| crystal | space group | theory | enthalpy of formation [eV per atom] | experiment |
|---|---|---|---|---|
| Ti5Si3 | P63/mcm | PBEsol | -0.83 | formation enthalpy -580 kJ/mol (298 K) |
| Cu2Hf3Mo | Cmmm | r²SCAN | -0.12 | - |
| Cu16MnS32Sn8Zn7 | I-4 | r²SCAN | -0.58 | - |
| Fe5Ga3 | Cmmm | r²SCAN+rVV10 | -0.11 | - |
| Dy2Nb3Si4 | P2_1/c | r²SCAN | -0.88 | - |
| C2GeHf3 | P6_3/mmc | r²SCAN | -0.98 | - |
| Zn2HfO4 | C2/m | r²SCAN | -2.50 | - |
| La7N16O8ScTa8 | P1 | HSE06 | -2.01 | - |
| PbTi8O3(CO3)15 | P1 | r²SCANh | -1.94 | - |
| GaAlSb2 | P-4m2 | r²SCAN+rVV10 | -0.22 | - |
| Hf5N2Zr2 | C2/m | r²SCAN | -0.84 | - |
| Pt2Ge | I4/mmm | r²SCAN | -0.43 | - |
| PbHo5Te5 | C2/m | r²SCANh | -1.54 | - |
| Al3Mn2Si2 | Cm | r²SCAN | -0.14 | - |
| LaO4TiTl | P4/nmm | r²SCAN+rVV10 | -3.04 | - |
| FeLi4O12SbW2 | P1 | r²SCAN+U | -2.12 | - |
| InScSe3 | Cmc2_1 | r²SCAN+rVV10 | -1.30 | - |
| Gd3Pd2In3 | P-62m | r²SCAN | -0.76 | - |
| B2Ir6Sn5 | P-62m | r²SCAN | -0.30 | - |
| BaLa2Se4 | I-42d | r²SCAN+rVV10 | -2.38 | - |
| BaBi2OSr3 | I4mm | r²SCAN | -1.74 | - |
| AgCdInS3 | Cc | HSE06+D3 | -0.59 | - |
| Ge15O48Sn8V | P1 | r²SCAN | -1.79 | - |
| Ag16Ga15S24ScTe8 | P1 | r²SCANh | -0.61 | - |
| BrH2Nd | R-3m | r²SCAN+rVV10 | -1.25 | - |
| Ru2BeSi | Fm-3m | r²SCAN | -0.56 | - |
| VFe3Si2 | C2/m | r²SCAN | -0.33 | - |
| CdIn4SSb4 | Cm | r²SCAN+rVV10 | -0.28 | - |
| CsBiZnTe3 | Cmcm | r²SCAN+rVV10 | -0.69 | - |
| AsCuIn2S2 | I-4m2 | r²SCAN+rVV10 | -0.51 | - |
| antifluorite K2O | - | r²SCAN+rVV10 | -1.22 | formation enthalpy -363 kJ/mol (cubic) |
| BCePt2 | P6_222 | r²SCAN | -0.98 | - |